First-principles data

Formula & Case & Method & Remark & Result \\
\hline
amorphous oxide with a metal composition of In:Ga:Zn = 4:2:3 & Zn atom (bonded to 4 O at 1.92 to 2.04 Å), defect-free quenched configuration #1 & r2SCAN with semicore states & such values missed their lab check; a learned potential made the glass & ⁶⁷Zn quadrupolar coupling constant C_Q 17.4 MHz \\
amorphous oxide with a metal composition of In:Ga:Zn = 1:1:4 & Zn atom (bonded to 5 O; 4.00 Å from the defect) at an O vacancy holding one H (charge -1; as H on metal; the missing O was bonded to 4 Zn; nearest metals Zn at 1.9 Å, Zn at 2.1 Å, Zn at 2.1 Å, Zn at 2.8 Å and Zn at 3.0 Å) & LAK on r2SCAN geometries & such values missed their lab check; a learned potential made the glass; it may ionize in a larger cell; metals trap two of the electrons, and in HSE06 such forms are almost never as stable as charge +1 & ⁶⁷Zn quadrupolar coupling constant C_Q -19.8 MHz \\
a-InZnO (In:Zn = 1:1) & Zn atom (bonded to 5 O; 2.77 Å from the defect) at interstitial H (charge -1; as a hydroxyl; nearest metals In at 2.3 Å, In at 2.7 Å, Zn at 2.8 Å, In at 2.8 Å and Zn at 3.0 Å) & HSE06 on r2SCAN geometries & such values missed their lab check; a learned potential made the glass; it may ionize in a larger cell; metals trap two of the electrons, and in HSE06 such forms are almost never as stable as charge +1; includes a lasting rearrangement of the glass & ⁶⁷Zn quadrupolar coupling constant C_Q -11.2 MHz \\
amorphous oxide with a metal composition of In:Ga:Zn = 1:3:6 & Zn atom (bonded to 5 O; to 4 O without the defect; 2.51 Å from the defect) at interstitial H (charge +1; as a hydroxyl; nearest metals Zn at 2.4 Å, Zn at 2.5 Å, Zn at 2.6 Å, Zn at 2.8 Å and Zn at 2.9 Å) & HSE06 on r2SCAN geometries & such values missed their lab check; a learned potential made the glass; includes a lasting rearrangement of the glass & ⁶⁷Zn quadrupolar coupling constant C_Q 21.2 MHz \\
amorphous In-Ga-Zn oxide (In:Ga:Zn = 1:1:2) & Zn atom (bonded to 4 O; 3.26 Å from the defect) at an O vacancy (charge +2; the missing O was bonded to 2 In and 2 Zn; nearest metals In at 2.0 Å, Zn at 2.4 Å, In at 2.5 Å, Zn at 3.2 Å and Zn at 3.3 Å) & HSE06 on r2SCAN geometries & such values missed their lab check; a learned potential made the glass; includes a lasting rearrangement of the glass & ⁶⁷Zn quadrupolar coupling constant C_Q -27.6 MHz \\
amorphous InGaZnO4 (cooled at 270 K/ps) & Zn atom (bonded to 4 O; 2.47 Å from the defect) at an O vacancy holding two H (charge +2; as one H on metal and a hydroxyl; the missing O was bonded to 1 In, 1 Ga and 2 Zn; nearest metals Ga at 1.8 Å, In at 2.1 Å, Zn at 2.4 Å, Zn at 2.5 Å and In at 3.5 Å) & LAK on r2SCAN geometries & such values missed their lab check; a learned potential made the glass & ⁶⁷Zn quadrupolar coupling constant C_Q -20.7 MHz \\
a-GaZnO (Ga:Zn = 1:5) & Zn atom (bonded to 4 O at 1.90 to 2.04 Å), defect-free quenched configuration #2 & LAK on r2SCAN geometries & such values missed their lab check; a learned potential made the glass & ⁶⁷Zn quadrupolar coupling constant C_Q -13.8 MHz \\
a-InZnO (In:Zn = 1:5) & Zn atom (bonded to 3 O and 1 H; to 4 O without the defect; 1.84 Å from the defect) at an O vacancy holding one H (charge +1; as H on metal; the missing O was bonded to 1 In and 3 Zn; nearest metals Zn at 1.9 Å, Zn at 2.0 Å, In at 2.4 Å, Zn at 2.8 Å and Zn at 3.1 Å) & HSE06 on r2SCAN geometries & such values missed their lab check; a learned potential made the glass; the sign means little, as η is near 1 & ⁶⁷Zn quadrupolar coupling constant C_Q -29.3 MHz \\
amorphous oxide with a metal composition of In:Ga:Zn = 2:1:1 & Zn atom (bonded to 4 O; 2.95 Å from the defect) at interstitial H (charge +1; as a hydroxyl; nearest metals Ga at 2.4 Å, In at 2.7 Å, In at 2.8 Å, Ga at 2.9 Å and Zn at 3.0 Å) & HSE06 on r2SCAN geometries & such values missed their lab check; a learned potential made the glass & ⁶⁷Zn quadrupolar coupling constant C_Q -26.2 MHz \\
a-GaZnO (Ga:Zn = 2:1) & Zn atom (bonded to 4 O at 1.89 to 1.99 Å), defect-free quenched configuration #1 & HSE06 on r2SCAN geometries & such values missed their lab check; a learned potential made the glass & ⁶⁷Zn quadrupolar coupling constant C_Q 25.6 MHz \\
amorphous oxide with a metal composition of In:Ga:Zn = 1:3:2 & Zn atom (bonded to 4 O; 3.46 Å from the defect) at an O vacancy holding one H (charge -1; as H on metal; the missing O was bonded to 2 Ga and 1 Zn; nearest metals Zn at 1.2 Å, Ga at 1.8 Å, Ga at 2.2 Å, Zn at 3.1 Å and Zn at 3.6 Å) & r2SCAN & such values missed their lab check; a learned potential made the glass; metals trap two of the electrons, and in HSE06 such forms are almost never as stable as charge +1; includes a lasting rearrangement of the glass & ⁶⁷Zn quadrupolar coupling constant C_Q -19.3 MHz; ηQ 0.73 \\
amorphous oxide with a metal composition of In:Ga:Zn = 5:1:6 & Zn atom (bonded to 4 O and 1 H; to 5 O without the defect; 1.87 Å from the defect) at an O vacancy holding one H (charge -1; as H on metal; the missing O was bonded to 1 In, 1 Ga and 2 Zn; nearest metals Zn at 2.0 Å, In at 2.1 Å, Zn at 2.3 Å, Ga at 2.4 Å and Zn at 2.9 Å) & r2SCAN & such values missed their lab check; a learned potential made the glass; it may ionize in a larger cell; metals trap two of the electrons, and in HSE06 such forms are almost never as stable as charge +1 & ⁶⁷Zn quadrupolar coupling constant C_Q -13.0 MHz; ηQ 0.52 \\